Calculated properties

Q: What does r2SCAN+rVV10 give for a zero-bias MIM junction of FE Hf0.5Zr0.5O2(111) (Pca2_1) with Ru(0001) on both sides (6 cation layers, ordered alloy, hcp Ru strained to match the film, abrupt interfaces, single domain, P referenced to cubic fluorite, 1/2 extra H per outermost cation at the top interface, P pointing toward that interface) (remark: the same calculation in HSE06 missed its lab check)?
A: The electron barrier height for polarization directed away from the interface is 1.83 eV, the conduction-band offset from the electrode Fermi level (P toward the interface) is 1.93 eV, the depth of the valence-band maximum below the electrode Fermi level (P away from the interface) is 2.77 eV and the p-type SBH (polarization into the interface) is 2.67 eV.